Bi2ZnB2O7 (Pba2) by r2SCANh (remark: of the electrons alone, at long wavelengths) → refraction index 2.02, birefringence magnitude 0.0655
SnP2S6 (R3) by rev-vdW-DF2 → ΔH_f -0.30 eV/atom